{"formula": "Rh", "sg": "No. 225", "case": "lead replacing rhodium at the intrinsic stacking fault on the (111) plane", "xc": "r2SCAN meta-GGA", "Bader charge on Pb at the site closest to the fault plane [e]": 0.60, "nearest-neighbour distance of Pb at the site closest to the fault plane [Å]": 2.751, "Bader charge on Pb in the bulk-like region far from the fault [e]": 0.60, "Pb nearest-neighbour distance far from the fault plane [Å]": 2.749, "relaxation volume far from the fault [Å3]": 8.2}
{"formula": "ZnO", "sg": "P63mc", "case": "wurtzite structure, in tension along [0001], other stresses relaxed", "xc": "r2SCAN meta-GGA", "σ_true (tension, ε = 15%) [GPa]": 27.0, "σ_true (tension, ε = 16.6%) [GPa]": 28.0, "σ_true (tension, ε = 17.5%) [GPa]": 27.6, "σ_true (tension, ε = 18.1%) [GPa]": 27.1, "σ_true (tension, ε = 18.8%) [GPa]": 23.7, "σ_true (tension, ε = 20%) [GPa]": 5.53}
{"formula": "Pca2₁ ZrO2 with Ga on 3.12% and Ta on 3.12% of the cation sites", "case": "fully relaxed, single Zr30GaTaO64 SQS", "xc": "GGA-PBEsol", "remark": "not checked against measurements", "K_VRH [GPa]": 199, "Hill-averaged shear modulus [GPa]": 100}
{"formula": "sapphire (Al2O3)", "case": "Sn-for-Al substitution, BTE-RTA, T = 300 K, q = +1, n_def = 1e20 cm⁻³, carrier-phonon scattering not included", "xc": "PBEsol (partly with r2SCAN force constants) + T-matrix and Boltzmann transport", "remark": "the same calculation in r2SCAN missed its lab check on dopants that give free carriers; the defect's scattering is probably a little low", "frequency at which the cumulative κL reaches 50% of its total [THz]": 4.3, "mean free path below which phonons carry 50% of the heat [nm]": 37}